AlBN2, nanosheet | PET-OMat-S (machine-learned potential) (remark: doubtful: the cell and its end members may not have kept one structure) | mixing energy relative to isostructural BN and AlN sheets: 268.1 meV atom⁻¹
Al3BN4, nanosheet | PET-OMAD-S (machine-learned potential) (remark: doubtful: the cell and its end members may not have kept one structure) | mixing energy relative to isostructural BN and AlN sheets: 187.2 meV atom⁻¹
AlB3N4, nanosheet | LDA (remark: doubtful: the cell and its end members may not have kept one structure) | mixing energy relative to isostructural BN and AlN sheets: 251.2 meV atom⁻¹